Calculated properties

1. InSc2AlN4 (P-4m2), +1.5% biaxial strain in the (001) plane, other dimensions held: DFT (PBEsol) static dielectric constant 12
2. AlGaSc2O6 (R3): DFT (PBEsol) static dielectric constant 16
3. Mg2C2O3Se3 (C2): DFT (PBE) static dielectric constant 8
4. ZnNiLa2O6 (R-3), +1.5% [0001] uniaxial strain: DFT (PBEsol) (remark: doubtful) static dielectric constant 30